Simulation summary

compound; symmetry; system; functional; remark; result; experiment
2H-AlN; -; under an applied pressure of 3 GPa; PW91; -; "lowest optical phonon at the zone centre (negative if imaginary) 239.0 cm⁻¹; mean electronic relative permittivity 4.482"; AlN (P63mc) at ambient pressure: electronic permittivity 4.6
Li3Ag; Fm-3m; biaxially strained by +2.4% in the (001) plane, cell otherwise fixed; MACE-MPA-0 (machine-learned potential); -; lowest optical phonon at the zone centre (negative if imaginary) 136.6 cm⁻¹; -
hexagonal diamond Si; -; uniaxially strained by +1.2% along [1-100]; modified Tersoff (force field); -; lowest optical phonon at the zone centre (negative if imaginary) 188.2 cm⁻¹; -
TaTe2; -; 2D slab; CHGNet 0.3.0 (machine-learned potential); -; lowest optical phonon at the zone centre (negative if imaginary) 68.29 cm⁻¹; -
ordered In0.5Ga0.5Se; R3m; -; PBE+D3(BJ); -; lowest optical phonon at the zone centre (negative if imaginary) 46.32 cm⁻¹; -
Mg2ZnO3; P-3m1; +2.4% biaxial strain in the (0001) plane, other dimensions held; LDA; -; "lowest optical phonon at the zone centre (negative if imaginary) 129.6 cm⁻¹; mean electronic relative permittivity 3.718; long-wavelength refractive index (mean over directions) 1.928; birefringence (extraordinary less ordinary index) -0.034"; -
MgScS2I; I-4m2; -; GGA-PBE; doubtful; lowest optical phonon at the zone centre (negative if imaginary) 59.45 cm⁻¹; -
HfSn3S7Se; Pm; -; SevenNet-0+D3(BJ) (machine-learned potential); -; lowest optical phonon at the zone centre (negative if imaginary) 24.78 cm⁻¹; -
rhombohedral LaAlO3; -; +2.25% [11-20] uniaxial strain, lateral dimensions fixed; GGA-PBEsol; -; lowest optical phonon at the zone centre (negative if imaginary) 45.22 cm⁻¹; -
ordered GaP0.5As0.5; P3m1; under biaxial strain of +1.6% in the (0001) plane; MACE-MPA-0+D3(BJ) (machine-learned potential); -; lowest optical phonon at the zone centre (negative if imaginary) 79.73 cm⁻¹; -
ordered Hg0.5Zn0.5Se; P3m1; -; Stillinger-Weber (force field); -; lowest optical phonon at the zone centre (negative if imaginary) 56.38 cm⁻¹; -
ordered CuIn0.5Al0.5Se2; P-3m1; -; GGA-PBE; -; lowest optical phonon at the zone centre (negative if imaginary) 11.14 cm⁻¹; -